Computed values

r²SCAN+SOC run on copper(I) tetracyanoborate (P-43m), point defect Br_Cu, 1-in-4 replacement finished: substitution energy = 3.16 eV
r²SCAN+SOC run on GdAl2Si2 (P-3m1), (11-20) face, thickness t = 6.3 Å (remark: doubtful: it includes the strain energy of another functional's geometry) finished: E_surf = 1.13 J m⁻²
r²SCAN+D4 run on Sr8AuP5 (I-4), point defect As_P (site 2 of 2), 1-in-10 replacement finished: substitution energy = -0.17 eV
HISS run on Y5CN4 (R-3m), (11-20) face, thickness t = 3.4 Å (remark: doubtful: it includes the strain energy of another functional's geometry) finished: E_surf = 1.80 J m⁻²
DFT (PBEsol) run on LiScF4 (I41/a), (001) surface, 12.5 Å film finished: conduction band minimum below the vacuum level = 3.09 eV
mTASK run on Si2Se (Cmcm), sheet, 1 layer finished: conduction band minimum below the vacuum level = 4.04 eV
hybrid DFT (HSE06) run on Sc2RhIn8 (P4/mmm) finished: mean density of states in a window of roughly ±0.4 eV centred on EF = 0.321 states/eV per atom
DFT (LDA) run on Sn2Te3 (R-3m), point defect P_Te (3-fold site), 1-in-21 replacement (remark: doubtful) finished: mean density of states in a window of roughly ±0.4 eV centred on EF = 0.463 states/eV per atom
DFT (PBEsol) run on Cd2HgZnS4 (P1), neutral Hg vacancy, 32-atom cell, from the pure elements (remark: doubtful) finished: formation energy = 2.91 eV
DFT (r2SCAN) run on cubic titanium(IV) sulfide finished: theoretical occupied-unoccupied gap = 0.000 eV
hybrid DFT (HSE06) run on bismuth oxytelluride (I4/mmm), point defect Pt_Bi, 1-in-10 replacement finished: substitution energy = 0.69 eV
DFT (r2SCAN) run on Sr3Au2Ge2 (C2/m), (001) face, thickness t = 14.5 Å finished: mean density of states in a window of roughly ±0.2 eV centred on EF = 0.784 states/eV per atom
PBEsol+DMFT run on Rh2CoSe6, (100) film, about 9 Å thick (on the ordered crystal's own axes) finished: maximum long-time d-shell magnetic moment in the paramagnetic phase = 0.215 μ_B, largest instantaneous d-shell magnetic moment = 1.410 μ_B, mass enhancement m*/m = 1.250
r²SCAN+SOC run on Ru2CuAl3 (P4/nmm), (100) face, thickness t = 4.2 Å finished: mean density of states in a window of roughly ±0.2 eV centred on EF = 0.650 states/eV per atom
DFT (PBEsol) run on MgIn6Sn2 (P-3m1), (11-20) face, thickness t = 10.3 Å (remark: doubtful) finished: mean density of states in a window of roughly ±0.2 eV centred on EF = 0.374 states/eV per atom
DFT (LDA) run on KFeCl4 (P21/c), (001) surface, 9.7 Å film finished: net magnetization = 0.83 Bohr magnetons per atom